Computed values

| Crystal | Space group | Case | Method | Near-Fermi-level density of states (DOS, window half-width ≈ 0.4 eV) [states/eV per atom] |
|---|---|---|---|---|
| MoSiC2 | R3m | - | PBE | 0.494 |
| Zr2CN | P-6m2 | O-for-N substitution, site fraction 1/8 | PBEsol | 0.260 |
| ZrTiTe4 | P2/m | - | LDA | 0.441 |
| TaSiAs | P4/nmm | - | r²SCAN | 0.227 |